DFT results

PBEsol ΔSCF on r²SCAN geometries predicts that the (In$_{\mathrm{Ga}}$ + H$_{\mathrm{i}}$) complex in wurtzite GaN (charge +1, atom: In with 4 N at 2.08 to 2.23 Å, part of the defect) (remark: such values missed their lab check, which had only other elements) has a ΔE$_B$(In 3d) relative to In_Ga (q = 0) of 0.96 eV.